Q: What does DFT (PBEsol) give for Ti4CrN5 (I4/mmm) (remark: not the ground state)?
A: The density of states N(E) averaged over approximately EF ± 0.2 eV is 0.357 states/eV per atom, the spin polarization near the Fermi level is -13.79 %, the shear modulus (VRH average) is 186.9 GPa, the E_VRH is 463.1 GPa, the elastic constant C11 is 545.7 GPa and the elastic constant C12 is 209.0 GPa.

Task: estimate the WC result for ScCoPtGa (F-43m).
Answer: density of states N(E) averaged over approximately EF ± 0.2 eV 0.326 states/eV per atom, average vF 5.068 10⁵ m/s, spin polarization near the Fermi level 47.10 % and largest local magnetic moment (spin contribution) 0.932 μ_B

Task: estimate the HSE06 hybrid DFT result for Ti4TaRu3Cu2(11-20) surface (R3m) (8.7 Å thick).
Answer: density of states N(E) averaged over approximately EF ± 0.2 eV 0.512 states/eV per atom

Q: What does r2SCAN meta-GGA give for Pt3Ni4(11-20) surface (R-3m) (4.0 Å thick)?
A: The density of states N(E) averaged over approximately EF ± 0.2 eV is 0.822 states/eV per atom, the spin polarization near the Fermi level is -51.88 % and the largest local magnetic moment (spin contribution) is 1.124 μ_B.

Q: What does r2SCAN meta-GGA give for B2 ScAu(110) surface (9.5 Å thick)?
A: The density of states N(E) averaged over approximately EF ± 0.2 eV is 0.846 states/eV per atom.

Q: What does DFT (PBEsol) give for the (001) surface of Zr2ZnC (Cmcm) (4.5 Å film)?
A: The density of states N(E) averaged over approximately EF ± 0.2 eV is 0.726 states/eV per atom.

Task: estimate the HSE06 hybrid DFT result for W4Cr5(100) surface (I4/mmm) (8.9 Å thick).
Answer: density of states N(E) averaged over approximately EF ± 0.2 eV 0.542 states/eV per atom

Task: estimate the DFT-LDA result for YPt2Si(100) surface (Pnma) (7.3 Å thick).
Answer: density of states N(E) averaged over approximately EF ± 0.2 eV 0.732 states/eV per atom

Q: What does r²SCAN+D3(BJ)-ATM give for Rh3Al4 (R-3m)?
A: The density of states N(E) averaged over approximately EF ± 0.2 eV is 0.449 states/eV per atom.

Task: estimate the r2SCAN meta-GGA result for the (100) surface of Pd2Au8Al (C2/m) (6.9 Å film).
Answer: density of states N(E) averaged over approximately EF ± 0.2 eV 0.343 states/eV per atom

Q: What does r²SCAN+rVV10 give for TaNiGe(001) surface (Pnma) (14.2 Å thick)?
A: The density of states N(E) averaged over approximately EF ± 0.2 eV is 0.710 states/eV per atom.

Task: estimate the SOGGA result for B1 ScAs(001) surface (8.1 Å thick).
Answer: density of states N(E) averaged over approximately EF ± 0.2 eV 0.151 states/eV per atom